Within GGA-PBEsol, Ta4CN [C2/m, No. 12] is found to have a minimum optical phonon frequency ω_min at the Γ point (imaginary modes negative) of 116.0 cm-1. Within GGA-PBEsol, a sheet of GaSF (remark: doubtful) is found to have an electron affinity of 3.61 eV. the FeIr3Zn2 (010) surface [Cmmm, No. 65] (6.3 Å slab) was studied in HSE, where its work function equals 4.91 eV. Within r²SCAN, a neutral Zn vacancy (V_Zn) in Sc4IrNi2Zn [R-3m, No. 166] (32-atom host supercell) is found to have an average nearest-neighbor outward relaxation at the defect site of -0.072 Å and a maximum atomic displacement in the host lattice of 0.087 Å. Zr3TiV6Ir2 [R3m, No. 160] was studied in r²SCAN, where its transverse acoustic velocity v_T in polycrystalline form equals 2.966 km s⁻¹ and its Debye characteristic temperature from elastic data equals 391.7 K. N replacing C (N_C) (next to 1 Hf, 2 Nb and 3 Ta) in Hf2Ta3Nb3C8 [C2/m, No. 12] (dopant: N, 12.5%) was studied in optB86b-vdW, where its DOS within ~0.4 eV of E_F equals 0.297 states/eV per atom. The (010) surface of Sr2CaIr [Pnma] (9.7 Å film) was studied in r²SCAN, where its DOS within ~0.2 eV of E_F equals 0.366 states/eV per atom. I replacing S (I_S) (2-fold site) in ordered In0.5Al0.5S [C2/m, No. 12] (substituted fraction x = 1/16) was studied in optB86b-vdW (remark: doubtful: it includes the strain energy of another functional's geometry), where its ΔE_sub equals 0.54 eV. Within MACE-MPA-0 (machine-learned potential), V9Mo2 [C2/m, No. 12] is found to have a G_VRH of 36.98 GPa, a Young's modulus E in the Hill approximation of 104.5 GPa and a Poisson's ratio (Voigt–Reuss–Hill average) of 0.413. Within WC, Mn replacing Ti (Mn_Ti) (3-fold site) in 413 MAX phase Ti4AlN3 (dopant: Mn, 12.5%) (remark: doubtful: the moment doesn't fit the electron count, so bands are partly filled on this k-mesh) is found to have a total spin magnetic moment of the cell of 0.736 μ_B and a maximum local spin moment of 0.697 μ_B. Within DFT-LDA, Hf4Ru5Sn [P4/mmm] (remark: doubtful: it includes the strain energy of another functional's geometry) is found to have a ΔE_f of -0.66 eV per atom. Within GAM, a neutral Se vacancy (V_Se) (next to 1 Cu, 1 Sc and 2 Zr) in ScCuZrSe4 [Imma, No. 74] (28-atom host supercell) is found to have a calculated occupied-unoccupied gap of 0.000 eV. Within SOGGA11, ordered In0.5Ga0.5S [I4/mcm, No. 140] (remark: doubtful: the average over energy may be far from the value at the Fermi level itself, and can even change the other way) is found to have a DOS within ~0.4 eV of E_F of 0.072 states/eV per atom. Neutral Cu at an interstitial site (Cu_i) in InGa5As5Sb [Pm, No. 6] (24-atom host supercell) was studied in r²SCAN, where its maximum atomic displacement in the host lattice equals 0.223 Å. the Sn4SbP2 (10-11) surface [R-3m, No. 166] (7.0 Å slab) was studied in HSE, where its calculated E_gap equals 0.00 eV. Within optB88-vdW, Cu replacing W (Cu_W) in WRh3 [P63/mmc, No. 194] (substituted fraction x = 1/6) is found to have a DOS within ~0.4 eV of E_F of 0.832 states/eV per atom. Within OFR2, Ga replacing Pt (Ga_Pt) (site 2 of 3) in tetragonal Pt3Al [P4/mbm, No. 127] (substituted fraction x = 1/24) (remark: doubtful: it includes the strain energy of another functional's geometry) is found to have a ΔE_sub of -0.67 eV. the SrNiSi (110) surface [P213, No. 198] (8.8 Å slab) was studied in GGA-PBEsol, where its DOS within ~0.2 eV of E_F equals 0.478 states/eV per atom. Within GGA-PBEsol, the CrRh3 (100) surface [I4/mmm, No. 139] (5.6 Å slab) is found to have a ⟨d_NN⟩ of 2.581 Å, a film thickness (nucleus to nucleus) of 3.634 Å and a smallest interatomic separation of 2.580 Å. Within GGA-PBEsol, the TiMoN (100) surface [P4/nmm, No. 129] (7.6 Å slab) is found to have a surface energy σ of 2.89 J/m^2. Within GGA-PBEsol, Sn2GeSi3N8 [Cc] is found to have a static relative permittivity of 11.0. Within HSE12s, NbMoWPt2Si6 [Cm, No. 8] is found to have a DOS within ~0.4 eV of E_F of 0.353 states/eV per atom and an energy relative to the composition-weighted average of NbMo2Pt2Si6 and NbW2Pt2Si6 in their Cm forms of 0.849 meV per atom. Within HSE, the (11-20) surface of SrPtGa [P-6m2] (8.6 Å film) is found to have a calculated E_gap of 0.00 eV. Within r2SCAN+SOC, La2Ir2Au [P2/m] is found to have a calculated E_gap of 0.00 eV. the CaPdMnGe2 (100) surface [I-4m2, No. 119] (6.2 Å slab) was studied in HSE, where its DOS within ~0.2 eV of E_F equals 0.307 states/eV per atom, its spin polarization ratio near the Fermi energy equals 44.27 % and its maximum local spin moment equals 4.197 μ_B. CaAu4Ag2 [I4/mmm, No. 139] was studied in GGA-PBEsol, where its DOS within ~0.2 eV of E_F equals 0.327 states/eV per atom, its G_VRH equals 26.84 GPa, its Young's modulus E in the Hill approximation equals 74.58 GPa, its single-crystal elastic constant C11 equals 147.6 GPa, its single-crystal elastic constant C12 equals 99.72 GPa and its single-crystal elastic constant C13 equals 82.26 GPa. the ordered Cd0.5Zn0.5S (010) surface [Cm, No. 8] (7.9 Å slab) was studied in PBEsol+D3 (remark: doubtful: it includes the strain energy of another functional's geometry), where its surface energy σ equals 0.68 J/m^2. Within r²SCAN, a neutral Y interstitial in Mg3Y3PdCuAl [P3] (27-atom cell, from the pure elements) is found to have an E_f of 2.68 eV. Within r2SCAN+D4, a neutral Au vacancy (V_Au) in Sr2AuSb [Fm-3m, No. 225] (32-atom host supercell) (remark: doubtful) is found to have a total spin magnetic moment of the cell of 0.926 μ_B. Within HISS+SOC, BaSiF6 [Fm-3m] is found to have a calculated E_gap of 10.13 eV. A (100) film of Rb2NaMnF6 (about 12 Å thick, with Br for the outermost F) was studied in GGA-PBEsol, where its total magnetic moment per atom equals 0.42 μB/atom. Within SevenNet-l3i5 (machine-learned potential), Cr replacing Ge (Cr_Ge) in L21 MnCo2Ge (substituted fraction x = 1/8) is found to have a ΔE_sub of 1.41 eV.